DFT results

Within PBE+U, VMn6TlO12 (C2/m) is found to have a volume of 10.8 A^3/atom.

Within PBEsol, a 2D sheet of InS (ΔL/L0 = +3.2% along the in-plane direction orthogonal to a shortest lattice vector, other dimensions clamped) is found to have an electron affinity of 4.67 eV.